DFT results

At the PBEsol at r2SCAN's lattice level, a complex of a Mg dopant on a Si site and a Si antisite on the N site (Mg_Si–Si_N) in β-silicon nitride (charge +3, C1 but nearly Cs symmetry) (remark: may depend on the cell's size and k-points) shows a ⟨d(Si–N)⟩ over 3 N neighbors of the defect Si of 1.713 angstrom.